Calculated properties

* hydroxylated monoclinic HfO2(-111), with 2.3 terminal OH and 2.3 bridging OH per nm², Hf atom (in C2H7HfNO; bonded to O and N, and to 3 O of the surface) of the adsorbed product of the step (O)2Hf(NMe2)2* + H2O → (O)2Hf(NMe2)(OH)* + HNMe2 (earlier: Hf(NMe2)4 binds at O-H and loses NMe2 as HNMe2, then the grafted group loses NMe2 as HNMe2 to another O-H), coverage 0.76 per nm²: HSE06 ΔSCF on r²SCAN+rVV10 geometries (remark: its lab check passed, but had no case like this; the product may have lower forms; less sure for a transition metal in a compound) ΔBE(Hf 4f7/2) vs. the substrate peak -0.37 eV
* β-silicon nitride, complex formed by silicon-site titanium and hydrogen at an interstitial site, charge state +1: DFT (r2SCAN) net Bader charge of one nitrogen atom located 2.8 Å from the center of the defect, for the higher-valued of 2 kinds of site there -2.02 e, N Bader charge (one atom, 2.9 Å from the defect center) -2.31 e, mean Bader charge per atom for 2 Si atoms lying 3.3 Å from the defect center 3.08 e, N Bader charge (one atom, 3.3 Å from the defect center) -2.31 e, N Bader charge (one atom, 3.5 Å from the defect center) -2.31 e, Si Bader charge (one atom, 3.7 Å from the defect center) 3.09 e
* reaction SiH(OSiH$_{3}$)$_{2}$-SiH$_{3}$ + HF$_{2}$⁻ (Si-Si cleavage, aqueous, Si native oxide cluster model), 3 added explicit waters, c(etchant) = 1 mol/L, along the associative path: r²SCAN-D4/SMD//B3LYP-D4 (remark: this method missed its lab check) G$_{rel}$ of the reactant complex (RC) at 25 °C, with the infinitely separated reactants set to zero 32.8 kJ/mol, Gibbs free energy of the first intermediate (adduct) relative to the separated reactants at 25 °C 30.0 kJ/mol, Gibbs free energy change at 25 °C from the separated reactants to the second intermediate, with the bond broken and a new group bonded to the central atom 40.2 kJ/mol, ΔG‡ of TS3 (step with 2 H transfers) with respect to the separated reactants at 25 °C 44.5 kJ/mol, ΔG of the product complex vs. separated reactants (25 °C) -115.8 kJ/mol
* missing oxygen atom in amorphous In-Ga-Zn oxide with In, Ga and Zn in the atomic ratio 3:2:1, averaged over 4 sites with 2 In and 2 Ga around the O site: hybrid DFT (HSE06) (remark: a learned potential made the glass; not checked against measurements; the RPA puts such levels lower in energy; some of its traps are shallow in r2SCAN, and may ionise in a larger cell) (2+/0) CTL below the CBM -0.30 eV
* the gas-phase dissociative ionization e⁻ + Co(CO)(NO)(PH3) → Co(NO)(PH3)⁺ + CO + 2 e⁻: PBE0-D3(BJ)//ωB97X-D3(BJ) (remark: not checked against measurements; a ground state's spin is unsure) thermochemical threshold E$_{th}$(0 K) 8.04 eV
* unimolecular decomposition of AlH$_{2}$I(g) to AlHI(g) and H(g): CCSD(T)//ωB97X-D3(BJ) (remark: not checked against measurements) bond dissociation energy at 0 K 3.50 eV
* amorphous Hf0.5Zr0.5O2 on amorphous SiO2, O atom (bonded to 3 Zr at 2.03 to 2.12 Å; 5.6 Å into the amorphous Hf0.5Zr0.5O2 from the interface) in a stack: PBEsol ΔSCF on HSE06 geometries (remark: atoms' shifts narrowly missed their lab check; one small model of the interface) O 1s XPS peak shift towards higher binding energy from the average position inside the amorphous Hf$_{0.5}$Zr$_{0.5}$O$_{2}$ -0.37 eV, initial-state (IS) term of the O 1s core-level shift (CLS) with the mean line inside the amorphous Hf$_{0.5}$Zr$_{0.5}$O$_{2}$ taken as zero -0.32 eV, final-state screening component of the O 1s XPS shift from the mean line in the bulk-like region of the amorphous Hf$_{0.5}$Zr$_{0.5}$O$_{2}$ -0.05 eV
* isolated system of one neutral cobalt atom and one neutral strontium atom, putative electronic ground state: scalar-relativistic r²SCAN HOMO energy at 0.25 Å -3.01 eV, HOMO energy at 0.3 Å -3.82 eV, HOMO energy at 0.35 Å -4.49 eV, HOMO energy at 0.4 Å -5.11 eV, HOMO energy at 0.45 Å -5.03 eV, HOMO energy at 0.5 Å -3.83 eV
* amorphous SiO2 with one OH group to six Si (modelled as Si36O75H6), reaction Si-OH + NH3 → Si-NH2 + H2O of one molecule with one Si-OH bond, at one 1.61 Å bond picked as typical, with the attacked Si bonded to 4 O, and the leaving O to 1 H and 1 Si at an angle of 123° to the bond, before the molecule comes: r²SCAN+rVV10 (remark: the glass is a bond-switching model) Bader effective charge of the Si being attacked 3.26 e, Bader charge on the leaving O atom -1.47 e
* bare Mo(110), C atom (bonded to 2 H and C, and to 3 Mo of the surface) of intact adsorbed C2H4, coverage 0.89 per nm²: r²SCAN ΔSCF on r²SCAN+rVV10 geometries (remark: not checked against measurements; at best metastable, as a reacted form is lower) ΔBE(C 1s) vs. C bonded to 2 H and C in C$_{2}$H$_{4}$(g) after adding Φ of the adsorbate-free surface -1.89 eV, initial-state contribution to the C 1s core-level shift relative to C bonded to 2 H and C in gas-phase C$_{2}$H$_{4}$ (work function of the adsorbate-free surface added) 1.78 eV, screening contribution to the C 1s binding energy shift with respect to C bound to 2 H and C in gaseous C$_{2}$H$_{4}$ (adsorbate-free surface work function added) -3.67 eV
* ordered Hf$_{0.5}$Zr$_{0.5}$O$_{2}$ (space group #2), hafnium-site titanium, chemically ordered alloy: DFT (r2SCAN) nearest-neighbor Ti-O distance (charge state -1) 2.02 Å, displacement of Ti from the lattice site in charge state -1 0.06 Å, nearest-neighbor Ti-O distance (charge state -2) 2.09 Å, displacement of Ti from the lattice site in charge state -2 0.04 Å
* Gd-doped m-ZrO$_{2}$ (P21/c), 6.25 cat% Gd, with 1.56% compensating O vacancies, epitaxially strained to the (111) plane of the polar phase at +1% biaxial strain, in its own lowest-energy orientation, single Zr$_{30}$Gd$_{2}$O$_{63}$ SQS: r²SCAN+rVV10 (remark: not checked against measurements) mean static k value at fixed strain 21.1, out-of-plane static permittivity at fixed strain, long axis about 55° and twofold axis about 55° from the film normal, with the normal inside the obtuse monoclinic angle 22.1, orientationally averaged ε$_{∞}$ 4.98, lowest principal static dielectric constant at constant strain 19.0, intermediate principal static dielectric constant (strain-clamped) 21.6, largest principal static dielectric constant at fixed strain 22.6
* CH$_{3}$NHCH/Ni(111): rev-vdW-DF2 (remark: this method missed its lab check) E$_{f}$ [CH$_{4}$(g)/NH$_{3}$(g)/H$_{2}$(g) reference] 1.74 eV
* initial complex formed between TiF$_{4}$ and CH$_{3}$OH in the gas phase before protolytic cleavage to Ti(CH$_{3}$O)F$_{3}$ and HF, 2S+1 = 1: ωB97M-V//ωB97X-D3(BJ) (remark: not checked against measurements) enthalpy relative to the separated reactants at 298 K -59.7 kJ/mol
* isolated system of one neutral sulfur atom and one neutral lanthanum atom, lowest-energy state found, with respect to the isolated atoms: scalar-relativistic r²SCAN (remark: not checked against measurements; r2SCAN's free La atom has a configuration that isn't the lowest in CCSD(T)) interatomic potential energy U(r) at r = 1 Å 159.7 eV, interatomic potential energy U(r) at r = 1.1 Å 108.1 eV, interatomic potential energy U(r) at r = 1.2 Å 71.61 eV, interatomic potential energy U(r) at r = 1.3 Å 46.46 eV, interatomic potential energy U(r) at r = 1.4 Å 29.58 eV, interatomic potential energy U(r) at r = 1.5 Å 17.87 eV
* monoclinic gallium oxide, carbon at an interstitial site, charge +3, spin 1/2, about Cs symmetry, nucleus: Ga with 6 O at 1.92 to 2.10 Å, 4.59 Å from the atom with the most spin: PBEsol on HSE06 geometries (remark: this charge is never the stable one; the isotropic part lacks core polarization) Fermi contact term for ⁶⁹Ga 49.0 MHz, dipolar hyperfine coupling T(⁶⁹Ga) (A∥ = A$_{iso}$ + 2T) 1.00 MHz
* low-density amorphous InGaZnO$_{4}$ (5.53 g/cm³), O atom (neighbours Ga at 1.85 Å (which has 5 O), Ga at 1.87 Å (4 O), In at 2.19 Å (5 O)), non-defective cell, melt-quench realization 5: r²SCAN ΔSCF (remark: not checked against measurements; a learned potential made the glass) O 1s core-level shift (CLS) from the mean O binding energy in the pristine film -0.19 eV
* gaseous Ir(Me-amd)(C2H4)⁻, doublet, anion of: (N,N'-dimethylacetamidinato)(ethylene)iridium: ωB97X-D3(BJ) distance between the central Ir atom and a coordinating N atom 2.200 Å, distance between the central Ir atom and a coordinating C atom 2.049 Å, C2H4-Ir-N angle 150 degrees, θ(N–Ir–N) 60 degrees
* elementary step AlH$_{2}$Cl* + * → AlH$_{2}$* + Cl* on Ru(0001): RPBE//rev-vdW-DF2 (remark: the saddle is mainly another motion than the bond's breaking) E$_{a}$ from the adsorbed reactant 0.91 eV, transition-state energy referenced to the vapour-phase reactant -2.03 eV
* BBr$_{3}$ + CH$_{3}$OH → BBr$_{2}$OCH$_{3}$ + HBr (gas-phase protonolysis): ωB97M-V//ωB97X-D3(BJ) enthalpy of reaction at 298 K -83.9 kJ/mol, reaction Gibbs energy Δ$_{r}$G at 100 °C and 1 bar -80.9 kJ/mol, reaction Gibbs energy Δ$_{r}$G at 200 °C and 1 bar -80.0 kJ/mol, reaction Gibbs energy Δ$_{r}$G at 300 °C and 1 bar -79.3 kJ/mol, reaction Gibbs energy Δ$_{r}$G at 400 °C and 1 bar -78.5 kJ/mol
* splitting of chemisorbed SiFN(CH$_{3}$)$_{2}$ into adsorbed SiN(CH$_{3}$)$_{2}$ and a fluorine adatom on Si-terminated CoSi$_{2}$(111): r²SCAN+rVV10//rev-vdW-DF2 (remark: not checked against measurements) ΔE of reaction with adsorbates at infinite separation 0.26 eV
* pyridine adsorbed on Si(100)-(2×1), with one NH2 and one H on each dimer, and every NH2 on the same side of the row, undissociated, 0.85 molecules/nm²: r²SCAN+rVV10 adsorbate charge state from Bader charge analysis (net charge, electron gain negative) 0.01 e, change in vacuum level on adsorption -0.41 eV
* hydroxylated (0001) surface of α-Al$_{2}$O$_{3}$ at a bridging OH coverage of 15.3 nm⁻², gain peak (mostly the bend of OH bonded to two Al and Hf) in the infrared difference spectrum (after less before, reacting groups only, field normal to the surface, 20 cm-1 line width) of the step O-H* + Hf(MeCp)2Me(OMe) → O-Hf(MeCp)2(OMe)* + CH4, cell area 1.4 nm²: r²SCAN+rVV10 (remark: such values missed their lab check in r2SCAN+rVV10; the product may have lower forms) band position (harmonic approximation) 1085 cm^-1
* gas-phase EI fragmentation pathway CrBr$_{2}$ + e⁻ → CrBr + Br⁺ + 2e⁻: CCSD(T)//ωB97X-D3(BJ) (remark: not checked against measurements) thermochemical threshold E$_{th}$(0 K) 14.95 eV
* amorphous InGaZnO_x (In/Ga/Zn molar ratio 2/1/1), O atom (bonded to 3 In and 1 Ga; 3.54 Å from the defect) at interstitial H (charge -1; as a hydroxyl; nearest metals In at 2.5 Å, In at 2.7 Å, Zn at 2.8 Å, Zn at 2.8 Å and In at 2.9 Å): DFT (r2SCAN) (remark: such values missed their lab check; a learned potential made the glass; the structure isn't a minimum in HSE06; metals trap two of the electrons, and in HSE06 such forms are almost never as stable as charge +1; includes a lasting rearrangement of the glass) NQCC C_Q for ¹⁷O 2.92 MHz, quadrupole asymmetry parameter η 0.85
* a shorted capacitor of wurtzite Al0.67Sc0.33N (0001) on Pt(111) and under Ti-ended TiN(111), 8 cation planes thick, ordered alloy with zigzag chains of the rarer cation, fcc Pt and rock-salt TiN strained to fit the film, abrupt single-domain model, at the top electrode: RPBE on r²SCAN+rVV10 geometries (remark: the same calculation in r2SCAN+rVV10 missed its lab check; the top electrode is strained by up to 5.6%; includes any change in the interface's bonding) electron barrier change ΔΦ$_{n}$ upon polarization switching (away from the electrode minus toward it) -0.94 eV
* the gas-phase dissociative ionization e⁻ + Ti(NMe2)(OH) → Ti(OH)⁺ + NMe2 + 2 e⁻: B2GP-PLYP-D3(BJ)//ωB97X-D3(BJ) (remark: not checked against measurements) thermochemical threshold E$_{th}$(0 K) 10.13 eV
* substrate-free film of 2 cation layers cut parallel to (100) from crystalline TiO$_{2}$ of the α-PbO$_{2}$ structure type (Pbcn), 4.5 x 5.5 x 4.9 Å reference cell for hkl, uncovered surfaces: PBEsol on r²SCAN+rVV10 geometries (remark: not checked against measurements; these methods wrongly put other TiO2 phases below rutile) bulk energy difference ΔE (parent crystal minus P42/mnm rutile) -23.0 meV per cation
* gaseous Mo(NtBu)2F2, name: bis(tert-butylimido)difluoromolybdenum: binary-encounter-Bethe (BEB) theory on Hartree-Fock orbitals with an ωB97M-V threshold (remark: not checked against measurements; Hartree-Fock's electronic state may differ from DFT's) k$_{iz}$ (Maxwellian, T$_{e}$ = 2 eV) 4e-16 m³/s, k$_{iz}$ (Maxwellian, T$_{e}$ = 3 eV) 3.6e-15 m³/s, k$_{iz}$ (Maxwellian, T$_{e}$ = 5 eV) 2.8e-14 m³/s, k$_{iz}$ (Maxwellian, T$_{e}$ = 10 eV) 1.7e-13 m³/s
* gaseous Zn(NHtBu)2, name: bis(tert-butylamido)zinc: ωB97M-V//ωB97X-D3(BJ) (remark: not checked against measurements) vertical ionization energy 7.92 eV, adiabatic IE 7.62 eV
* IrI_ads → Ir_ads + I_ads on the (111) surface of iridium: optB88-vdW//rev-vdW-DF2 (remark: this method puts whole depositions too far uphill) ΔE of reaction with adsorbates at infinite separation 0.25 eV
* amorphous InGaZnO_x (In/Ga/Zn molar ratio 1/3/6), O atom (bonded to 1 Ga and 3 Zn; 3.88 Å from the defect) at interstitial H (charge -1; as a hydroxyl; nearest metals Zn at 2.3 Å, Zn at 2.4 Å, Ga at 2.4 Å, Zn at 2.7 Å and Zn at 2.9 Å): DFT (r2SCAN) (remark: such values missed their lab check; a learned potential made the glass; metals trap two of the electrons, and in HSE06 such forms are almost never as stable as charge +1; the sign means little, as η is near 1) NQCC C_Q for ¹⁷O -2.63 MHz, quadrupole asymmetry parameter η 0.98